DFT results

At the transition-state theory on optB88-vdW//r2SCAN+rVV10 level, the reaction [C4H9S]* + Hf(MeCp)2Me(OMe) → Me* + [C4H9S]Hf(MeCp)2(OMe) (Hf(MeCp)2Me(OMe) = methoxo(methyl)bis(methylcyclopentadienyl)hafnium) at a full inhibitor layer of butanethiol (bound by BuSH → C4H9S* + ½ H2; 6.1 per nm²), less one molecule per cell, on bare W(110) surface (1.48 nm² supercell, gas pressure 10 Pa) (remark: not checked against measurements; from a constrained structure, not a true saddle; the reference layer relaxed to a lower form; with estimated vibrations) shows a log10 of the rate constant of the reaction from the adsorbed state in s⁻¹ (250 °C) of -41.8.
At the transition-state theory on optB88-vdW//r2SCAN+rVV10 level, the reaction O-H* + HfCl4 → O-HfCl3* + HCl at a full inhibitor layer of methanethiol (bound by MeSH + OH* → CH3S* + H2O; 3.3 per nm²), less one molecule per cell, on a-HfO<sub>2</sub> with an OH site density of 6.7 sites/nm² (1.19 nm² supercell, gas pressure 10 Pa) (remark: not checked against measurements; from a constrained structure, not a true saddle; one patch of a glass that a learned potential made; with estimated vibrations) shows a log10 of the rate constant of the reaction from the adsorbed state in s⁻¹ (250 °C) of 3.5 and a log10 of the reaction probability per collision (250 °C) of -0.1.
According to transition-state theory on rev-vdW-DF2//r2SCAN+rVV10, the reaction N-H* + RuO4 → N-RuO3(OH)* on Si(100)-(2×1), with one NH2 and one H on each dimer, and every NH2 on the same side of the row (1.18 nm² cell, gas at 10 Pa) (remark: this method missed its lab check on sticking probabilities; a lower, reacted state exists; an electron probably moves on adsorption; with estimated vibrations) has a log10 of the rate constant of the reaction from the adsorbed state in s⁻¹ (250 °C) of 2.4.
At the transition-state theory on rev-vdW-DF2//r2SCAN+rVV10 level, the reaction Ru(EtCp)2 → Ru(EtCp)* + EtCp* (Ru(EtCp)2 = bis(ethylcyclopentadienyl)ruthenium) at a full inhibitor layer of butanoic acid (bound by nPrCOOH → C4H7O2* + ½ H2; 6.1 per nm²) on bare Cu(111) (1.48 nm² cell, gas at 10 Pa) (remark: not checked against measurements; a surface atom is drawn up, over an unknown barrier; from a constrained structure, not a true saddle; the inhibitors move aside, over an unknown barrier; with estimated vibrations) shows a log10 of the rate constant of the reaction from the adsorbed state in s⁻¹ (250 °C) of -25.1.
At the transition-state theory on optB88-vdW//r2SCAN+rVV10 level, the reaction MoF6 → MoF5* + F* at a full inhibitor layer of (dimethylamino)trimethylsilane (bound by SiMe3(NMe2) + H* → SiC3H9* + C2H7N; 2.7 per nm²) on a-Al<sub>2</sub>O<sub>3</sub> with an OH site density of 7.2 sites/nm² (1.11 nm² supercell, gas pressure 10 Pa) (remark: not checked against measurements; one patch of a glass that a learned potential made; the slab has a lower form; with estimated vibrations) shows a log10 of the rate constant of the reaction from the adsorbed state in s⁻¹ (400 °C) of -7.5.
According to transition-state theory on rev-vdW-DF2//r2SCAN+rVV10, the reaction [C2F3O2]* + Mo(CO)6 → [C2F3O2]Mo(CO)5* + CO at a full inhibitor layer of CF3COOH (bound by CF3COOH → C2O2F3* + ½ H2; 5.6 per nm²) on bare TiN(100) slab (1.78 nm² supercell, gas pressure 10 Pa) (remark: not checked against measurements; from a constrained structure, not a true saddle; with estimated vibrations) has a log10 of the rate constant of the reaction from the adsorbed state in s⁻¹ (250 °C) of -58.6.
At the transition-state theory on optB88-vdW//r2SCAN+rVV10 level, the reaction Si(NCO)4 → SiC4N4O4* (in which the surface's Si-N bond parts) on amorphous Si<sub>3</sub>N<sub>4</sub> with 4.3×10¹⁴ cm⁻² NH<sub>2</sub> and 4.3×10¹⁴ cm⁻² NH (1.16 nm² supercell, gas pressure 10 Pa) (remark: r2SCAN+rVV10 missed its lab check on sticking probabilities; its edge-sharing tetrahedra may be unusually reactive; one patch of a glass that a learned potential made; the adsorbed and transition states count from slightly different forms of the surface; the reference surface relaxed to a lower form; the slab has a lower form; the surface rearranged as it relaxed; with estimated vibrations) shows a log10 of the rate constant of the reaction from the adsorbed state in s⁻¹ (250 °C) of 3.9.
At the transition-state theory on rev-vdW-DF2//r2SCAN+rVV10 level, the reaction Ru(tmm)(CO)3 → Ru(tmm)(CO)2* + CO* (Ru(tmm)(CO)3 = tricarbonyl(trimethylenemethane)ruthenium) at a full inhibitor layer of (dimethylamino)trimethylsilane (bound by SiMe3(NMe2) → SiC3H9* + C2H6N*; 1.1 per nm²) on Ru(0001) with a (2×2) overlayer of 0.25 ML O in hcp hollow sites (1.76 nm² supercell, gas pressure 10 Pa) (remark: not checked against measurements; a higher saddle may lie on the way; from a constrained structure, not a true saddle; the inhibitors move aside, over an unknown barrier; with estimated vibrations) shows a log10 of the rate constant of the reaction from the adsorbed state in s⁻¹ (250 °C) of 8.2.
At the transition-state theory on HSE06-D3(BJ)//r2SCAN+rVV10 level, the reaction O-H* + RuCpEt(CO)2 → O-RuEt(CO)2* + CpH (RuCpEt(CO)2 = dicarbonyl(cyclopentadienyl)(ethyl)ruthenium) at a full inhibitor layer of bis(dimethylamino)dimethylsilane (bound by SiMe2(NMe2)2 + H* → SiC4H12N* + C2H7N; 2.1 per nm²), less one molecule per cell, on a-SiO<sub>2</sub> with an OH site density of 4.1 sites/nm² (1.45 nm² supercell, gas pressure 10 Pa) (remark: not checked against measurements; one patch of a glass that a learned potential made; the reference layer relaxed to a lower form; the slab has a lower form; with estimated vibrations) shows a log10 of the rate constant of the reaction from the adsorbed state in s⁻¹ (250 °C) of -8.9.
At the transition-state theory on rev-vdW-DF2//r2SCAN+rVV10 level, the reaction Ru(acac)3 → C15H20O6Ru* + H* (by C-H scission; Ru(acac)3 = tris(acetylacetonato)ruthenium) on amorphous RuO<sub>2</sub> film on Ru(0001) bearing 3.8 OH/nm² (model of the native oxide on Ru) (1.57 nm² supercell, gas pressure 10 Pa) (remark: this method missed its lab check on sticking probabilities; its electronic state is in doubt; one patch of a glass that a learned potential made; with estimated vibrations) shows a log10 of the rate constant of the reaction from the adsorbed state in s⁻¹ (250 °C) of 2.3.
According to transition-state theory on rev-vdW-DF2//r2SCAN+rVV10, the reaction O-H* + HfCp(NMe2)3 → O-Hf(NMe2)3* + CpH (HfCp(NMe2)3 = (cyclopentadienyl)tris(dimethylamido)hafnium) on (0001) facet of hexagonal La<sub>2</sub>O<sub>3</sub> bearing 10.0 hydroxyl (OH) groups per square nanometer (1.20 nm² supercell, gas pressure 10 Pa) (remark: this method missed its lab check on sticking probabilities; a lower path may exist; includes a rearrangement of the surface; other bonds change too; the slab has a lower form; the surface has many forms, and lower ones may exist; with estimated vibrations) has a log10 of the rate constant of the reaction from the adsorbed state in s⁻¹ (250 °C) of 7.6.
According to transition-state theory on HSE06-D3(BJ)//r2SCAN+rVV10, the reaction Si3H8 → SiH(SiH3)2* + H* (opening one of the surface's Si-Ge bonds) on 2×1 reconstruction of the Si<sub>0.5</sub>Ge<sub>0.5</sub> (100) surface terminated with one hydrogen per dimerized atom (1.22 nm² supercell, gas pressure 10 Pa) (remark: r2SCAN+rVV10 missed its lab check on sticking probabilities; one random arrangement of the alloy; with estimated vibrations) has a log10 of the rate constant of the reaction from the adsorbed state in s⁻¹ (250 °C) of -6.8.